HSE06 predicts that N on O's site next to a vacancy of O in wurtzite ZnO (space group P63mc) (charge +2, spin 1/2, about Cs symmetry, nucleus: Zn with 1 N at 1.94 Å and 3 O at 1.98 Å, 1.94 Å from the atom with the most spin) has a quadrupole coupling eQVzz/h of ⁶⁷Zn of -13.1 MHz, a field-gradient asymmetry η of 0.47, a net spin on the atom (in its Voronoi cell) of 0.011 electrons, a net s spin on the atom (in its PAW sphere) of -0.006 electrons, a net p spin on the atom (in its PAW sphere) of -0.006 electrons and a net d spin on the atom (in its PAW sphere) of 0.020 electrons.